{"formula": "Sr2Sc2Ge2O", "sg": "I4/mmm", "xc": "r2SCAN meta-GGA", "L* (CIELAB colour)": 68, "CIE a*": 1, "CIE b*": -5, "CIELAB chroma": 5}
{"formula": "Ta3LaBa4O12", "sg": "Im-3m", "xc": "r2SCAN meta-GGA", "L* (CIELAB colour)": 24, "CIE a*": -3, "CIE b*": -19, "CIELAB chroma": 19}
{"formula": "VMnFe2", "sg": "P4/mmm", "xc": "r2SCAN meta-GGA", "L* (CIELAB colour)": 81, "CIE a*": -3, "CIE b*": 2, "CIELAB chroma": 3}
{"formula": "RhNb2Ti", "sg": "P4mm", "xc": "r2SCAN meta-GGA", "L* (CIELAB colour)": 82, "CIE a*": 2, "CIE b*": 7, "CIELAB chroma": 8}
{"formula": "Al6Zr2Y", "sg": "P6/mmm", "xc": "r2SCAN meta-GGA", "L* (CIELAB colour)": 75, "CIE a*": 3, "CIE b*": 1, "CIELAB chroma": 3}
{"formula": "NbPtAu", "sg": "Cmcm", "xc": "r2SCAN meta-GGA", "L* (CIELAB colour)": 81, "CIE a*": 2, "CIE b*": 6, "CIELAB chroma": 6}
{"formula": "MnWVTi", "sg": "F-43m", "xc": "r2SCAN meta-GGA", "L* (CIELAB colour)": 82, "CIE a*": -3, "CIE b*": 3, "CIELAB chroma": 4}
{"formula": "Sc6AlTe2", "sg": "P-62m", "xc": "r2SCAN meta-GGA", "L* (CIELAB colour)": 74, "CIE a*": 2, "CIE b*": 8, "CIELAB chroma": 8}
{"formula": "In4Au3MgSr2", "sg": "P-4m2", "xc": "r2SCAN meta-GGA", "L* (CIELAB colour)": 81, "CIE a*": 5, "CIE b*": 10, "CIELAB chroma": 11}
{"formula": "Ta5NbW6", "sg": "Immm", "xc": "r2SCAN meta-GGA", "L* (CIELAB colour)": 76, "CIE a*": 4, "CIE b*": 0.00, "CIELAB chroma": 4}
{"formula": "SnAg3Ba2Sb4", "sg": "P-4m2", "xc": "r²SCAN+rVV10", "L* (CIELAB colour)": 75, "CIE a*": -1, "CIE b*": -2, "CIELAB chroma": 2}
{"formula": "C15 Al2Sc", "sg": "Fd-3m", "xc": "r2SCAN meta-GGA", "L* (CIELAB colour)": 84, "CIE a*": -2, "CIE b*": 8, "CIELAB chroma": 8}
{"formula": "CuTi4Zr", "sg": "P4/mmm", "xc": "r2SCAN meta-GGA", "L* (CIELAB colour)": 82, "CIE a*": -2, "CIE b*": 10, "CIELAB chroma": 10}
{"formula": "Al9CuSc2", "sg": "P4/mmm", "xc": "r2SCAN meta-GGA", "L* (CIELAB colour)": 86, "CIE a*": -1, "CIE b*": 2, "CIELAB chroma": 3}
{"formula": "AlCu2Ca8", "sg": "C2/m", "xc": "r2SCAN meta-GGA", "L* (CIELAB colour)": 85, "CIE a*": -3, "CIE b*": 6, "CIELAB chroma": 7}
{"formula": "Al5Pt3Ba", "sg": "Cmcm", "xc": "r2SCAN meta-GGA", "L* (CIELAB colour)": 78, "CIE a*": 6, "CIE b*": 15, "CIELAB chroma": 16}